First-principles data

W3MoRu2 (Amm2), at 8 GPa by GGA-PBEsol -> density of states within about 0.2 eV of the Fermi energy 0.802 states/eV per atom